{"formula": "TaCl₅ on hydroxylated β-phase Ga₂O₃(010), 5.8 terminal and 5.8 bridging OH per nm²", "case": "coverage 0.73 per nm², intact", "xc": "r2SCAN+rVV10", "remark": "a bond of the surface opens", "deformation energy of the surface [eV]": 2.77, "deformation energy of the adsorbate [eV]": 1.46, "interaction energy of the deformed adsorbate and surface [eV]": -6.48, "nonlocal dispersion term of the adsorption energy [eV]": -0.54, "zero-point energy change on adsorption [eV]": 0.02, "highest harmonic wavenumber of the adsorbate [cm-1]": 380}
{"formula": "adsorbed SiCl₂ on a bare monoclinic ZrO₂ (-111) surface", "case": "coverage 0.75 per nm², intact", "xc": "r2SCAN+rVV10", "deformation energy of the surface [eV]": 1.34, "deformation energy of the adsorbate [eV]": 0.90, "interaction energy of the deformed adsorbate and surface [eV]": -5.31, "nonlocal dispersion term of the adsorption energy [eV]": -0.38, "zero-point energy change on adsorption [eV]": 0.05, "highest harmonic wavenumber of the adsorbate [cm-1]": 855}
{"formula": "B₂H₆ adsorption on clean P6_3mc ZnO(10-10)", "case": "coverage 0.75 per nm², intact", "xc": "r2SCAN+rVV10", "remark": "at best metastable, as a reacted form is lower in r2SCAN+rVV10", "deformation energy of the surface [eV]": 0.09, "deformation energy of the adsorbate [eV]": 0.03, "interaction energy of the deformed adsorbate and surface [eV]": -0.85, "nonlocal dispersion term of the adsorption energy [eV]": -0.22}
{"formula": "RuCp2 adsorbed on bare Ge(111), with adatoms and rest atoms (2×2)", "case": "coverage 0.60 per nm², intact", "xc": "r2SCAN+rVV10", "deformation energy of the surface [eV]": 0.08, "deformation energy of the adsorbate [eV]": 0.30, "interaction energy of the deformed adsorbate and surface [eV]": -1.11, "nonlocal dispersion term of the adsorption energy [eV]": -0.41}
{"formula": "CoCp2 adsorbed on fluorinated bixbyite Y2O3(111), with 3.1 bridging F per nm²", "case": "coverage 0.52 per nm², intact", "xc": "r2SCAN+rVV10", "deformation energy of the surface [eV]": 0.11, "deformation energy of the adsorbate [eV]": 0.03, "interaction energy of the deformed adsorbate and surface [eV]": -1.40, "nonlocal dispersion term of the adsorption energy [eV]": -0.46}
{"formula": "dicobalt hexacarbonyl tert-butylacetylene adsorbed on fluorinated rutile TiO2(110), with 5.2 terminal F and 5.2 bridging F per nm²", "case": "coverage 0.65 per nm², intact", "xc": "r2SCAN+rVV10", "remark": "the gap nearly closes, so it's sensitive to the cell and method; the surface is metastable, as it has a lower form", "deformation energy of the surface [eV]": 0.18, "deformation energy of the adsorbate [eV]": 0.17, "interaction energy of the deformed adsorbate and surface [eV]": -1.34, "nonlocal dispersion term of the adsorption energy [eV]": -0.65}
{"formula": "N₂H₄ adsorbate on a clean GaAs(110) substrate", "case": "coverage 0.74 per nm², intact", "xc": "r2SCAN+rVV10", "deformation energy of the surface [eV]": 0.16, "deformation energy of the adsorbate [eV]": 0.01, "interaction energy of the deformed adsorbate and surface [eV]": -1.63, "nonlocal dispersion term of the adsorption energy [eV]": -0.18, "zero-point energy change on adsorption [eV]": 0.08, "highest harmonic wavenumber of the adsorbate [cm-1]": 3522}
{"formula": "RuO₄ adsorbate on the clean (100) surface of copper", "case": "coverage 0.99 per nm², intact", "xc": "r2SCAN+rVV10", "deformation energy of the surface [eV]": 0.27, "deformation energy of the adsorbate [eV]": 3.50, "interaction energy of the deformed adsorbate and surface [eV]": -7.44, "nonlocal dispersion term of the adsorption energy [eV]": -0.44, "zero-point energy change on adsorption [eV]": -0.05, "highest harmonic wavenumber of the adsorbate [cm-1]": 968}